First-principles data

| Crystal | Space group | System | Functional | Remark | Result |
|---|---|---|---|---|---|
| Ca2GeMg2Si | P4mm, No. 99 | hole-type charge carriers | HSE06 + spin-orbit coupling | - | (S²σ/τ)_max at T = 300 K 23 ×10¹⁰ W/(m K² s); (S²σ/τ)_max at T = 600 K 47 ×10¹⁰ W/(m K² s); (S²σ/τ)_max at T = 900 K 65 ×10¹⁰ W/(m K² s) |
| BCErNi | P4/nmm, No. 129 | n-type carriers | r²SCAN + spin-orbit coupling | The undoped crystal's own electrons and holes change the coefficient by 10 μV/K or more up to 10²¹ per cm³ at 300 K, up to 10²¹ at 600 K and up to 10²¹ at 900 K, and the second set's often at heavier doping and lower temperature too. Those values, of which some even have their sign reversed, hang on the overlap, and on giving electrons and holes the same relaxation time. r2SCAN can close a real gap | S at carrier concentration 1e+18 cm⁻³ and T = 900 K -7 μV/K; S at carrier concentration 1e+19 cm⁻³ and T = 900 K -7 μV/K; S at carrier concentration 1e+20 cm⁻³ and T = 900 K -6 μV/K; S at carrier concentration 1e+21 cm⁻³ and T = 900 K -6 μV/K |